Q: What does PBEsol+D3(BJ) give for the (110) facet of B₂NP in No. 26 (5.0 Å thick layer) (remark: doubtful: it includes the strain energy of another functional's geometry)?
A: The surface energy is 0.67 J/m².